Simulation summary

vdW-DF-cx predicts that B19 MoIr in Pmma has a density of electronic states g(E) within roughly 0.2 eV on either side of the Fermi level of 0.691 states/eV per atom and a Fermi-surface average of vF of 5.655 10⁵ m/s.
DFT (LDA) predicts that a sheet of H2CdO2 has a cell parameter a of 3.465 Å and a vertical distance between the top and bottom atoms of 4.116 Å.
DFT-PBEsol gives a (100)-oriented LaSi₂TaO₈ surface in I-4m2 (10.3 Å thick film) an EA of 3.97 eV.
r2SCAN+D3(BJ) gives a freestanding sheet of Hf₂Zr₃S₁₀ in C2/m (thickness 1 layer) a cleaving energy of 0.33 J/m^2.
DFT (r2SCAN) predicts that a (100)-oriented LiSc surface in P4/nmm (9.6 Å thick film) has a work function Φ of 3.11 eV.
DFT-PBEsol gives In₃Al₂As₅ in Imm2 a calculated density of 4.966 g/cm3, a mean nearest-neighbor separation of 2.509 Å, a cell parameter a of 4.185 Å, a unit-cell parameter b of 20.90 Å, a c of 5.910 Å and an average distance from Al to its 4 nearest neighbors of 2.471 Å.
DFT-PBE predicts that a neutral Ga monovacancy (VGa) in In₃GaAs₄ in P-43m (32-atom host supercell, chemical potentials taken from the elemental phases) has an energy of formation of 3.35 eV.
As measured, SiO2 (amorphous) has an electron affinity of 0.9 eV (300 K, approximate). HSE06@PBE predicts that the (110) surface of SiO2 in C2221 (4.4 Å film) has an EA of 2.26 eV.